{"formula": "kotulskite (PdTe)", "sg": "P63/mmc", "case": "+1.5% biaxial strain in the (0001) plane, other dimensions held", "xc": "RPBE+SOC", "density of states N(E) averaged over approximately E_F ± 0.2 eV [states/eV per atom]": 0.523, "mean Fermi velocity ⟨v_F⟩ [10⁵ m/s]": 5.405}